According to HISS, a regular In-O bond near the interface of amorphous SiO2 on amorphous InGaZnO4 (model 2) (0.4 Å into the amorphous SiO2 from interface 1, total charge 0, reaction: In-O + NH3 → In-NH2 + H-O) (remark: one path at one site in one model; the bonds that change differ from those named; may include a change elsewhere in the stack; not checked against measurements) has an energy of the initial state with respect to the neutral site plus free NH₃ of -0.43 eV, an apparent activation energy relative to the separated neutral site and gas-phase NH₃ of 2.75 eV and an EFS relative to neutral site + NH₃(g) of 2.59 eV.
According to RPBE//r²SCAN+rVV10, the reaction Al* + 3 F* + 3 HCOOH(g) → Al vacancy + Al(HCOO)3(g) + 3 HF(g) at a top Al atom (originally bonded to 3 F and 3 O) on fluorinated α-Al2O3(0001), with 10.2 F per nm² (in a rebuilt form of the surface, 1.37 nm² cell) (remark: r2SCAN+rVV10 missed its lab check on which materials etch; the starting site has a lower form; the surface has many rebuilt forms, and lower ones may exist) has an overall reaction energy per atom removed of 3.22 eV.
At the r²SCAN+rVV10 level, the reaction Zn-O + H2O → Zn-OH + H-O of one molecule with one Zn-O bond in amorphous Zn2SiO4 (at one 1.93 Å bond picked for a low transition state, with the attacked Zn bonded to 4 O, and the leaving O to 1 Si and 2 Zn at angles of 107° and 117° to the bond) (remark: a learned potential made the glass; other bonds change too; rough, as the saddle's unstable mode wasn't resolved; the attacked bond doesn't fully break) shows a ΔE_ZPE at the TS (vs. free gas + empty glass) of 0.09 eV.
At the harmonic transition-state theory on r²SCAN+rVV10//rev-vdW-DF2 level, CHCCHC_ad → 2 CHC_ad on Ir(211) (remark: the same calculation in rev-vdW-DF2 missed its lab check on barriers) shows a log10 k_fwd (s⁻¹) at 200 °C of -1.0, a log10 k_fwd (s⁻¹) at 300 °C of 1.6, a log10 k_fwd (s⁻¹) at 400 °C of 3.4 and a log10 of the reverse rate coefficient in s⁻¹ per surface site at 300 °C, for unit coverages of the reacting species of -8.7.
According to r²SCAN+rVV10//rev-vdW-DF2, the reaction CH3F* → CH3* + F* on Rh(211) (remark: not checked against measurements; the slab's lower magnetic state isn't used) has a reaction energy for separately adsorbed reactants and products of -1.34 eV.
According to rev-vdW-DF2 on r²SCAN+rVV10 geometries, the reaction Si-C + H2O → Si-OH + H-C of one molecule with one Si-C bond in hydrogenated amorphous silicon carbonitride (SiCN:H) with 39% H (modelled as Si36N22C28H54) (at one 1.91 Å bond picked for a low transition state, with the attacked Si bonded to 1 N and 3 C, and the leaving C to 4 Si at angles of 99°, 102° and 108° to the bond) (remark: not checked against measurements; the glass is a bond-switching model) has an encounter complex energy relative to the infinitely separated molecule and glass of -0.17 eV.
At the PBEsol level, interstitial C at the coincidence interface of NiAl(110) with bcc Ta(110) (0.70 nm² of interface per solute atom, supercell with 2:3 surface cells, rotation angle 0°, in-plane strains in Ta of 0.1% and 0.1%) (remark: the same calculation in r2SCAN missed its lab check; an idealized interface, with no sites tried inside the Ta; the conductor would break within itself first) shows a Rice-Wang embrittlement energy per solute atom, signed negative for embrittlers and positive for cohesion enhancers, solute ending up on the NiAl fracture surface of 1.59 eV.
According to ωB97X-D3(BJ), vapor-phase BH₃ addition to WOF₄ producing WH(BH₂O)F₄ has a B···H distance for the cleaved bond in the product of 3.50 Å, a product Mayer bond order for the broken boron–hydrogen bond of 0.00, a W-H distance in the product (new bond) of 1.71 Å, a MBO of the newly formed W–H bond in the product of 0.95, a B-O distance in the product (new bond) of 1.36 Å and a MBO of the newly formed B–O bond in the product of 0.99.